Computed values

one absorbed water molecule (undissociated or split into a hydroxyl pair) in amorphous InGaZnO4 prepared at a cooling rate of 3 K/ps, at a site beside a void where it rests at charge 0 as two hydroxyls, with O bonded to In at 2.20 Å, In at 2.29 Å, In at 2.44 Å, and O bonded to Ga at 1.91 Å, Zn at 1.98 Å
functional: HISS
remark: a learned potential made the glass; not checked against measurements, and a related check on crystals missed; one site in one model
energy change on splitting the molecule into two hydroxyl groups: -0.63 eV

gaseous CuH2⁻, anion of: copper dihydride
functional: ωB97M-V//ωB97X-D3(BJ)
multiplicity of the electronic ground state: 1

a-InGaZnO (In:Ga:Zn = 3:2:1), O atom (neighbours Ga at 1.92 Å (which has 3 O), In at 2.13 Å (6 O), In at 2.16 Å (5 O); 3.0 Å from the defect) at an O vacancy (charge 0; the missing O was bonded to 3 In and 1 Ga; nearest metals Ga at 1.4 Å, In at 1.8 Å, In at 2.3 Å, In at 2.9 Å and Ga at 3.7 Å)
functional: LAK on r2SCAN geometries
remark: such values missed their lab check; a learned potential made the glass; the structure isn't a minimum in HSE06
¹⁷O QCC (C_Q): 2.38 MHz
η_Q: 0.83

gas-phase reaction Ru(EtCp)(dmpd) + Si(NH2)4 → Ru(NHSi(NH2)3)(EtCp) + Hdmpd, second reactant: a molecular model of an amino group; surface modeled: silicon nitride; Hdmpd: 2,4-dimethyl-1,3-pentadiene, dmpd: 2,4-dimethylpentadienyl
functional: PW6B95-D3(BJ)//ωB97X-D3(BJ)
remark: not checked against measurements; the saddle lies below the separated products
activation enthalpy ΔH‡ at 298 K for the singlet pathway from isolated reactants: 99.7 kJ/mol